{"compound": "manganese(II) nitride", "space_group": "I4/mmm, No. 139", "system": "Be at the Mn position (5-fold site), substitution level 1/24", "method": "DFT (PBEsol)", "substitution energy [eV]": -0.10}
{"compound": "Pd₂TlSe₃ (palladium thallium selenide)", "space_group": "P-3m1, No. 164", "system": "Cd at the Tl position, substitution level 1/6", "method": "HSE06 hybrid DFT", "remark": "doubtful: it includes the strain energy of another functional's geometry", "substitution energy [eV]": 0.62}
{"compound": "Y₃Sc₂In₂N₇ (yttrium scandium indium nitride)", "space_group": "R3m, No. 160", "system": "Ca at the Y position (site 1 of 3), substitution level 1/9", "method": "r2SCAN-L", "remark": "doubtful: it includes the strain energy of another functional's geometry", "substitution energy [eV]": 2.28}
{"compound": "B2 VRu", "system": "Au at the vanadium position, substitution level 1/16", "method": "DFT (PBEsol)", "substitution energy [eV]": 0.48}